Relaxed structures from a DFT study of Cl substituting for Mo at the (103)[010] symmetric tilt grain boundary in C11b MoSi2

They can include metastable forms and reference structures, such as a clean host or a free molecule. Learned potentials proposed many of the starting structures, and made any amorphous part.

A periodic cell (ClMo26Si54), relaxed in r2SCAN:
81
Lattice="9.6053 0 0 0 9.6053 0 4.8027 4.8027 11.7272" pbc="T T T"
Cl 9.591 8.677 0.419
Si 1.544 1.529 1.246
Si 8.034 1.53 1.247
Si 1.592 4.717 1.247
Si 4.789 4.695 1.237
Si 7.986 4.718 1.247
Si 4.789 1.563 1.256
Si 1.851 7.865 1.343
Si 4.789 7.934 1.261
Si 7.726 7.865 1.343
Si 3.172 3.118 2.581
Si 6.406 3.118 2.581
Si 9.592 3.15 2.589
Si 3.23 6.272 2.619
Si 6.348 6.272 2.619
Si 9.592 6.322 2.58
Si 3.199 9.59 2.594
Si 6.378 9.59 2.594
Si 9.591 9.664 2.713
Mo 1.587 7.94 3.848
Mo 7.99 7.94 3.848
Mo 1.587 4.743 3.873
Mo 4.789 4.725 3.882
Mo 7.991 4.743 3.873
Mo 4.789 7.934 3.875
Mo 4.789 11.149 3.882
Mo 1.604 11.166 3.909
Mo 7.974 11.166 3.909
Si 3.186 3.138 5.173
Si 6.391 3.138 5.173
Si 9.592 3.154 5.173
Si 3.189 6.342 5.169
Si 6.389 6.342 5.169
Si 9.592 6.341 5.156
Si 3.188 9.538 5.165
Si 6.39 9.538 5.165
Si 9.592 9.539 5.182
Si 4.789 4.734 6.506
Si 7.993 4.739 6.488
Si 11.19 4.739 6.488
Si 4.789 7.939 6.491
Si 7.985 7.933 6.492
Si 11.199 7.933 6.492
Si 4.789 11.133 6.493
Si 7.987 11.138 6.489
Si 11.196 11.138 6.489
Mo 3.189 6.331 7.777
Mo 6.388 6.33 7.777
Mo 9.592 6.34 7.768
Mo 3.186 9.527 7.772
Mo 6.392 9.526 7.772
Mo 9.592 9.526 7.778
Mo 6.4 12.736 7.772
Mo 9.592 12.734 7.77
Mo 12.783 12.736 7.772
Si 8.008 11.107 9.044
Si 11.175 11.107 9.043
Si 4.789 4.731 9.076
Si 8.006 4.761 9.055
Si 11.177 4.761 9.055
Si 4.789 7.929 9.071
Si 7.966 7.911 9.075
Si 11.217 7.911 9.075
Si 4.789 11.142 9.054
Si 6.526 12.698 10.303
Si 12.657 12.697 10.303
Si 6.33 6.271 10.444
Si 12.853 6.271 10.444
Si 9.591 6.352 10.394
Si 6.386 9.53 10.388
Si 9.592 9.496 10.396
Si 12.798 9.53 10.388
Si 9.591 12.726 10.377
Mo 4.789 11.104 11.634
Mo 4.789 7.943 11.686
Mo 7.99 7.934 11.689
Mo 11.192 7.934 11.688
Mo 8.001 11.122 11.687
Mo 11.182 11.123 11.687
Mo 8.024 14.345 11.686
Mo 11.159 14.345 11.686
